First-principles data

Ag$_2$Cu$_7$O$_8$ (No. 12) by r2SCAN → ΔE$_f$ -0.61 eV per atom
KMn$_3$O$_4$ (No. 82) by r2SCAN+U → FM stabilisation energy with both spin configurations on a common structure -77.3 meV per magnetic atom, change in the magnetic energy difference (antiparallel minus parallel) per 1% volume increase 1.49 meV per magnetic atom, volume change on going from antiparallel to parallel spin order 0.95 %, FM/AFM ratio of local magnetic moment magnitudes 1.02
Pd$_5$Br$_2$Cl$_8$ (No. 12) by r2SCAN+rVV10 → volumetric mass density 4.59 g cm⁻³, energy relative to competing phases 41 meV per atom, cohesive energy E$_c$ 2.99 eV per atom
KPrPdO$_3$ (No. 12), U: 5, valence: 3 by r2SCAN+U, with Pr³⁺ and U = 5 eV → position of the highest occupied 4f level (r2SCAN+U) -2.2 eV, position of the lowest unoccupied 4f level (r2SCAN+U) 3.7 eV